Calculated properties

Formula; Symmetry; System; Method; Remark; Result
atomic N adsorbed on bare anatase TiO2(001); -; surface coverage 0.78 /nm²; r2SCAN+rVV10; "the real surface's reconstruction is left out; the surface is metastable, as it has a lower form; a bond of the surface opens"; "shortest N_ads–Ti_surf bond distance 1.87 Å; shortest N_ads–O_surf bond distance 1.26 Å"
4H-SiC; P63mc; Si on C's site next to Ti on Si's site, 4H polytype, charge -1, spin 1/2, on the quasi-cubic site of C and the quasi-cubic site of Si, about Cs symmetry, nucleus: Si with 4 C at 1.84 to 1.89 Å, 3.16 Å from the atom with the most spin, mean of 2 alike; r2SCAN on HSE06 geometries; "a mean over unlike nuclei or directions; the isotropic part lacks core polarization"; "Si-29 contact hyperfine constant -15.3 MHz; ²⁹Si anisotropic hyperfine parameter b (with A∥ = a + 2b) -0.75 MHz"